When trigonal cesium hexafluoroplatinate(IV) (Cs₂PtF₆) in P-3m1 is calculated with DFT-r2SCAN, the closest Pt–F contact distance is 1.95 Å and the closest Cs–F contact distance is 3.15 Å. When monoclinic Nb₂Pt₂InAl in Pm is calculated with DFT-r2SCAN, the closest Nb–Pt contact distance is 2.57 Å, the closest Pt–Al contact distance is 2.58 Å and the closest Pt–In contact distance is 2.67 Å. When orthorhombic Lu₇Ni₂Te₂ in Imm2 is calculated with DFT-r2SCAN, the closest Lu–Ni contact distance is 2.71 Å and the closest Lu–Te contact distance is 3.06 Å. When rhombohedral KCuRu₂O₈ in R-3 is calculated with DFT-r2SCAN, the closest Ru–O contact distance is 1.73 Å, the closest Cu–O contact distance is 2.02 Å and the closest K–O contact distance is 2.96 Å.